Computed values

## Sr2LaSi (space group P21/c)
r²SCAN results
ΔE_f: -0.4 eV atom⁻¹

## tetratitanium heptaoxide (Ti4O7) (space group #1)
r2SCAN+U results
energy gain ΔE of the spin-spiral (SS) state vs. the lowest collinear state: 0.0 meV per magnetic atom
deviation from collinearity of the nearest mutually rotated spins in the spin spiral: 0.00 °
twist rate of the spin spiral: 0 ° per nm

## CaBiPO4Cl2 (space group #2)
HSE results
computed minimum direct band gap: 4.73 eV

## B3PS2 (space group #160)
diffusion Monte Carlo on cohesion (with LDA's fixed nodes) results
DMC cohesive energy: 5.03 eV atom⁻¹